Computed values

HSE06 predicts that I3O13TlV2 (#46) has a theoretical least direct gap of 2.77 eV, a theoretical band gap with spin-orbit coupling of 2.75 eV and a theoretical least direct gap with spin-orbit coupling of 2.75 eV.